Calculated properties

formula  space group  case  theory  remark  isotropic principal value of the elastic dipole (positive if it expands the crystal) [eV]
TiN  -  vanadium at the Ti position  RPBE  not checked against measurements  -2.3
B2 AlRu  Pm-3m  Be at the Al position  DFT-r2SCAN  not checked against measurements  -6.2